{"formula": "Ti3GaN", "sg": "P4/mbm", "xc": "DFT-PBEsol", "unit-cell parameter a [Å]": 5.657, "unit-cell edge length c [Å]": 4.182, "volumetric mass density [g/cm^3]": 5.643, "avg. NN distance rNN [Å]": 2.170}
{"formula": "MgBeCu2F8", "sg": "P-1", "xc": "DFT-r2SCAN", "total magnetic moment per atom [Bohr magnetons per atom]": 0.2}